First-principles data

## theta-Al₂O₃ in No. 12, V_Al center, charge +2, spin 3/2, on the Al site with 4 O at a mean 1.77 Å, about C1 symmetry, nucleus: Al with 6 O at 1.85 to 2.00 Å, 1.9 Å from the atom with the most spin, mean of 2 alike
DD-PBE0 on HSE06 geometries results
remark: a lower, rearranged state exists; the state is in doubt; the ground state is unsure; the isotropic part lacks core polarization
isotropic ²⁷Al HFCC: -7.97 MHz
axial part b of the aluminum-27 hyperfine interaction (A∥ = A_iso + 2b): 0.39 MHz